Calculated properties

We ran ωB97M-V/SMD//B3LYP-D4 on the second transition state in the aqueous cleavage of the Si-O bond of SiH2(OH)-OSiH3 (a cluster model of hydrogen silsesquioxane) by water (3 further explicit waters, in pure water, associative path; at this point: Si-O breaks and H transfer) and found that its WBI of the Si–O bond to the leaving group is 0.39, its charge of the central Si in Knizia's intrinsic atomic orbital scheme is 1.36 e and its IAO partial charge of the leaving oxygen atom is -0.92 e.
When the SiO2 model cluster Si(OH)3-OSiH3 at the second intermediate of its silicon–oxygen bond cleavage by HF in aqueous medium (1 further explicit water, etchant at 1 mol/L, associative path; at this point: adduct) is calculated with ωB97M-V/SMD//B3LYP-D4, the WBI of the Si–O bond to the leaving group is 0.36, the charge of the central Si in Knizia's intrinsic atomic orbital scheme is 1.93 e, the IAO partial charge of the leaving oxygen atom is -0.84 e and the Si-F Wiberg bond order (new bond) is 0.52.
We ran ωB97M-V/SMD//B3LYP-D4 on the first transition state in the aqueous cleavage of the Si-O bond of Si(OSiH3)(OH)2-OSiH3 (a cluster model of SiO2) by acid hydrolysis with H3O⁺ (3 further explicit waters, etchant at 1 mol/L, associative path; at this point: Si-O forms) and found that its WBI of the Si–O bond to the leaving group is 0.65, its charge of the central Si in Knizia's intrinsic atomic orbital scheme is 1.91 e, its IAO partial charge of the leaving oxygen atom is -1.03 e and its forming-bond Si–O Wiberg index is 0.22.
We ran ωB97M-V/SMD//B3LYP-D4 on Si(OSiH3)2(OCH3)-OSiH3(aq) (starting species, no attack yet on the dash-marked bond) and found that its WBI of the Si–O bond to the leaving group is 0.72, its charge of the central Si in Knizia's intrinsic atomic orbital scheme is 1.95 e, its IAO partial charge of the leaving oxygen atom is -1.02 e, its highest occupied molecular orbital (HOMO) energy is -10.822 eV and its orbital energy of the possibly diffuse LUMO is 0.774 eV.
We ran ωB97M-V/SMD//B3LYP-D4 on the intermediate in the aqueous cleavage of the Si-O bond of Si(OSiH3)(OH)2-OSiH3 (a cluster model of SiO2) by F⁻ with NH4⁺ (3 further explicit waters, etchant at 1 mol/L, its parts already together, associative path; at this point: adduct) and found that its WBI of the Si–O bond to the leaving group is 0.52, its charge of the central Si in Knizia's intrinsic atomic orbital scheme is 1.90 e, its IAO partial charge of the leaving oxygen atom is -1.02 e and its Si-F Wiberg bond order (new bond) is 0.48.
When the third intermediate in the aqueous cleavage of the Si-O bond of SiF3-OSi(OH)3 (a cluster model of SiO2) by water (helped by H2SO4) (3 further explicit waters, etchant at 1 mol/L, its parts already together, associative path; at this point: adduct) is calculated with ωB97M-V/SMD//B3LYP-D4, the WBI of the Si–O bond to the leaving group is 0.41, the charge of the central Si in Knizia's intrinsic atomic orbital scheme is 2.04 e and the IAO partial charge of the leaving oxygen atom is -0.89 e.
We ran ωB97M-V/SMD//B3LYP-D4 on the intermediate in the aqueous cleavage of the Si-O bond of Si(CH3)(OH)2-OSi(OH)3 (a cluster model of a low-k organosilicate) by H3PO4 (3 further explicit waters, etchant at 1 mol/L, associative path; at this point: adduct) and found that its WBI of the Si–O bond to the leaving group is 0.64, its charge of the central Si in Knizia's intrinsic atomic orbital scheme is 1.78 e and its IAO partial charge of the leaving oxygen atom is -1.01 e.
When the third transition state in the aqueous cleavage of the Si-O bond of Si(CH2NH2)(OH)2-OSiH3 (a cluster model of a low-k film or a silane's monolayer) by HF with H3O⁺ (3 further explicit waters, etchant at 1 mol/L, its parts already together, associative path; at this point: Si-O breaks) is calculated with ωB97M-V/SMD//B3LYP-D4, the WBI of the Si–O bond to the leaving group is 0.21, the charge of the central Si in Knizia's intrinsic atomic orbital scheme is 1.86 e and the IAO partial charge of the leaving oxygen atom is -0.88 e.
When the second transition state in the aqueous cleavage of the Si-O bond of SiH(OH)2-OSiH3 (a cluster model of hydrogen silsesquioxane) by HF2⁻ (3 further explicit waters, etchant at 1 mol/L, associative path; at this point: Si-O breaks and H transfer) is calculated with ωB97M-V/SMD//B3LYP-D4, the WBI of the Si–O bond to the leaving group is 0.37, the charge of the central Si in Knizia's intrinsic atomic orbital scheme is 1.67 e and the IAO partial charge of the leaving oxygen atom is -0.94 e.
We ran ωB97M-V/SMD//B3LYP-D4 on the first transition state in the aqueous cleavage of the Si-O bond of Si(OSiH3)2(CH3)-OSiH3 (a cluster model of a low-k organosilicate) by NH2O⁻ (3 further explicit waters, etchant at 1 mol/L, associative path; at this point: Si-O forms) and found that its WBI of the Si–O bond to the leaving group is 0.71, its charge of the central Si in Knizia's intrinsic atomic orbital scheme is 1.79 e, its IAO partial charge of the leaving oxygen atom is -1.00 e and its forming-bond Si–O Wiberg index is 0.12.
We ran ωB97M-V/SMD//B3LYP-D4 on TS3 (Si(OSiH3)3-OH + H3PO4, Si–O cleavage path, SiO2 cluster model, aq.) (3 further explicit waters, etchant at 1 mol/L, associative path; at this point: Si-O breaks) and found that its WBI of the Si–O bond to the leaving group is 0.21, its charge of the central Si in Knizia's intrinsic atomic orbital scheme is 1.90 e and its IAO partial charge of the leaving oxygen atom is -0.72 e.
When the third intermediate in the aqueous cleavage of the Si-O bond of Si(OH)F2-OSiH3 (a cluster model of SiO2) by water (helped by H2PO4⁻) (3 further explicit waters, etchant at 1 mol/L, associative path; at this point: adduct) is calculated with ωB97M-V/SMD//B3LYP-D4, the WBI of the Si–O bond to the leaving group is 0.33, the charge of the central Si in Knizia's intrinsic atomic orbital scheme is 1.97 e and the IAO partial charge of the leaving oxygen atom is -0.86 e.
We ran ωB97M-V/SMD//B3LYP-D4 on the third transition state in the aqueous cleavage of the Si-O bond of Si(OH)2-O in the ring Si(OH)2O(SiH2O)4 (a cluster model of SiO2) by water (3 further explicit waters, in pure water, associative path; at this point: H transfer) and found that its WBI of the Si–O bond to the leaving group is 0.41, its charge of the central Si in Knizia's intrinsic atomic orbital scheme is 1.86 e and its IAO partial charge of the leaving oxygen atom is -0.90 e.
When the third intermediate in the aqueous cleavage of the Si-O bond of Si(OH)2-O in the ring Si(OH)2O(Si(OH)2O)3 (a cluster model of SiO2) by HF (3 further explicit waters, etchant at 1 mol/L, associative path; at this point: adduct) is calculated with ωB97M-V/SMD//B3LYP-D4, the WBI of the Si–O bond to the leaving group is 0.31, the charge of the central Si in Knizia's intrinsic atomic orbital scheme is 1.94 e, the IAO partial charge of the leaving oxygen atom is -0.86 e and the Si-F Wiberg bond order (new bond) is 0.54.
When the third transition state in the aqueous cleavage of the Si-O bond of Si(OH)3-OSiH3 (a cluster model of SiO2) by HF2⁻ with NH4⁺ (3 further explicit waters, etchant at 1 mol/L, its parts already together, associative path; at this point: Si-O breaks) is calculated with ωB97M-V/SMD//B3LYP-D4, the WBI of the Si–O bond to the leaving group is 0.21, the charge of the central Si in Knizia's intrinsic atomic orbital scheme is 1.94 e and the IAO partial charge of the leaving oxygen atom is -0.87 e.
When the first intermediate in the aqueous cleavage of the Si-O bond of Si(OH)2F-OSiH3 (a cluster model of SiO2) by water (helped by HF) (3 further explicit waters, etchant at 1 mol/L, associative path; at this point: adduct) is calculated with ωB97M-V/SMD//B3LYP-D4, the WBI of the Si–O bond to the leaving group is 0.51, the charge of the central Si in Knizia's intrinsic atomic orbital scheme is 1.91 e and the IAO partial charge of the leaving oxygen atom is -0.99 e.
When the third transition state in the aqueous cleavage of the Si-O bond of Si(NH2)2(OH)-OSiH3 (a cluster model of silicon oxynitride) by H3PO4 (3 further explicit waters, etchant at 1 mol/L, associative path; at this point: Si-O forms) is calculated with ωB97M-V/SMD//B3LYP-D4, the WBI of the Si–O bond to the leaving group is 0.65, the charge of the central Si in Knizia's intrinsic atomic orbital scheme is 1.81 e, the IAO partial charge of the leaving oxygen atom is -1.03 e and the forming-bond Si–O Wiberg index is 0.21.
When the second transition state in the aqueous cleavage of the Si-O bond of Si(OH)3-OSn(OH)3 (a cluster model of a silicate of Sn) by HF (3 further explicit waters, etchant at 1 mol/L, associative path; at this point: Si-O breaks) is calculated with ωB97M-V/SMD//B3LYP-D4, the WBI of the Si–O bond to the leaving group is 0.22, the charge of the central Si in Knizia's intrinsic atomic orbital scheme is 1.95 e and the IAO partial charge of the leaving oxygen atom is -0.88 e.
We ran ωB97M-V/SMD//B3LYP-D4 on the fourth transition state in the aqueous cleavage of the Si-O bond of Si(OSiH3)2(OH)-OSiH3 (a cluster model of SiO2) by HF with HCl (3 further explicit waters, etchant at 1 mol/L, its parts already together, associative path; at this point: Si-O breaks) and found that its WBI of the Si–O bond to the leaving group is 0.21, its charge of the central Si in Knizia's intrinsic atomic orbital scheme is 1.95 e and its IAO partial charge of the leaving oxygen atom is -0.86 e.
When the second transition state in the aqueous cleavage of the Si-O bond of Si(OH)3-OSi(OH)3 (a cluster model of SiO2) by OH⁻ (1 further explicit water, etchant at 1 mol/L, associative path; at this point: Si-O breaks) is calculated with ωB97M-V/SMD//B3LYP-D4, the WBI of the Si–O bond to the leaving group is 0.26, the charge of the central Si in Knizia's intrinsic atomic orbital scheme is 1.89 e and the IAO partial charge of the leaving oxygen atom is -1.05 e.
We ran ωB97M-V/SMD//B3LYP-D4 on the second intermediate in the aqueous cleavage of the Si-O bond of SiF3-OB(OH)2 (a cluster model of borosilicate glass) by H3PO4 (3 further explicit waters, etchant at 1 mol/L, associative path; at this point: adduct) and found that its WBI of the Si–O bond to the leaving group is 0.53, its charge of the central Si in Knizia's intrinsic atomic orbital scheme is 1.96 e and its IAO partial charge of the leaving oxygen atom is -0.85 e.
We ran ωB97M-V/SMD//B3LYP-D4 on the first transition state for Si–O bond cleavage in Si(OSiH3)3-OH (SiO2 cluster model) by HF in water (3 further explicit waters, etchant at 1 mol/L, associative path; at this point: Si-F forms and 2 H transfers) and found that its WBI of the Si–O bond to the leaving group is 0.71, its charge of the central Si in Knizia's intrinsic atomic orbital scheme is 1.89 e, its IAO partial charge of the leaving oxygen atom is -0.88 e and its forming-bond Si–F Wiberg index is 0.25.
We ran ωB97M-V/SMD//B3LYP-D4 on the fourth transition state in the aqueous cleavage of the Si-O bond of SiF3-OSi(OH)3 (a cluster model of SiO2) by water (helped by HF) (3 further explicit waters, etchant at 1 mol/L, associative path; at this point: Si-O breaks) and found that its WBI of the Si–O bond to the leaving group is 0.24, its charge of the central Si in Knizia's intrinsic atomic orbital scheme is 2.06 e and its IAO partial charge of the leaving oxygen atom is -0.87 e.
We ran ωB97M-V/SMD//B3LYP-D4 on the first transition state in the aqueous cleavage of the Si-O bond of Si(NHSiH3)2(OH)-OSiH3 (a cluster model of silicon oxynitride) by HF with H3O⁺ (3 further explicit waters, etchant at 1 mol/L, its parts already together, associative path; at this point: Si-F forms and H transfer) and found that its WBI of the Si–O bond to the leaving group is 0.74, its charge of the central Si in Knizia's intrinsic atomic orbital scheme is 1.85 e, its IAO partial charge of the leaving oxygen atom is -1.00 e and its forming-bond Si–F Wiberg index is 0.08.
When the fourth intermediate in the aqueous cleavage of the Si-O bond of Si(NH2)2(OH)-OSiH3 (a cluster model of silicon oxynitride) by HF (3 further explicit waters, etchant at 1 mol/L, associative path; at this point: adduct) is calculated with ωB97M-V/SMD//B3LYP-D4, the WBI of the Si–O bond to the leaving group is 0.57, the charge of the central Si in Knizia's intrinsic atomic orbital scheme is 1.83 e, the IAO partial charge of the leaving oxygen atom is -1.04 e and the Si-F Wiberg bond order (new bond) is 0.46.
When the second transition state in the aqueous cleavage of the Si-O bond of Si(OH)3-OSiH3 (a cluster model of SiO2) by H3PO4 (3 further explicit waters, etchant at 1 mol/L, associative path; at this point: H transfer) is calculated with ωB97M-V/SMD//B3LYP-D4, the WBI of the Si–O bond to the leaving group is 0.45, the charge of the central Si in Knizia's intrinsic atomic orbital scheme is 1.87 e and the IAO partial charge of the leaving oxygen atom is -0.91 e.
We ran ωB97M-V/SMD//B3LYP-D4 on the second transition state in the aqueous cleavage of the Si-O bond of Si(OH)3-OPO(OH)2 (a cluster model of phosphosilicate glass) by water (helped by H3PO4) (3 further explicit waters, etchant at 1 mol/L, associative path; at this point: H transfer) and found that its WBI of the Si–O bond to the leaving group is 0.47, its charge of the central Si in Knizia's intrinsic atomic orbital scheme is 1.89 e and its IAO partial charge of the leaving oxygen atom is -0.97 e.
We ran ωB97M-V/SMD//B3LYP-D4 on the first intermediate in the aqueous cleavage of the Si-O bond of Si(OH)2F-OSiH3 (a cluster model of SiO2) by water (helped by H2SO4) (3 further explicit waters, etchant at 1 mol/L, its parts already together, associative path; at this point: adduct) and found that its WBI of the Si–O bond to the leaving group is 0.70, its charge of the central Si in Knizia's intrinsic atomic orbital scheme is 1.94 e and its IAO partial charge of the leaving oxygen atom is -1.02 e.
When the first transition state in the aqueous cleavage of the Si-O bond of Si(OSiH3)F2-OSiH3 (a cluster model of SiO2) by two HF (3 further explicit waters, etchant at 1 mol/L, its parts already together, associative path; at this point: Si-F forms) is calculated with ωB97M-V/SMD//B3LYP-D4, the WBI of the Si–O bond to the leaving group is 0.75, the charge of the central Si in Knizia's intrinsic atomic orbital scheme is 2.02 e, the IAO partial charge of the leaving oxygen atom is -1.01 e and the forming-bond Si–F Wiberg index is 0.19.
When TS3 (Si(OSiH3)(OH)2-OSiH3 + HF, Si–O cleavage path, SiO2 cluster model, aq.) (4 further explicit waters, etchant at 1 mol/L, associative path; at this point: Si-O breaks) is calculated with ωB97M-V/SMD//B3LYP-D4, the WBI of the Si–O bond to the leaving group is 0.26, the charge of the central Si in Knizia's intrinsic atomic orbital scheme is 1.94 e and the IAO partial charge of the leaving oxygen atom is -0.86 e.
We ran ωB97M-V/SMD//B3LYP-D4 on the second transition state in the aqueous cleavage of the Si-O bond of SiF3-OAs(OH)2 (a cluster model of arsenic-doped oxide) by H3PO4 (3 further explicit waters, etchant at 1 mol/L, associative path; at this point: Si-O forms) and found that its WBI of the Si–O bond to the leaving group is 0.64, its charge of the central Si in Knizia's intrinsic atomic orbital scheme is 1.98 e, its IAO partial charge of the leaving oxygen atom is -0.96 e and its forming-bond Si–O Wiberg index is 0.09.
When the first intermediate in the aqueous cleavage of the Si-O bond of SiF3-OSi(CH3)3 (a cluster model of a silylated oxide or low-k film) by HF (3 further explicit waters, etchant at 1 mol/L, associative path; at this point: adduct) is calculated with ωB97M-V/SMD//B3LYP-D4, the WBI of the Si–O bond to the leaving group is 0.69, the charge of the central Si in Knizia's intrinsic atomic orbital scheme is 2.04 e and the IAO partial charge of the leaving oxygen atom is -1.00 e.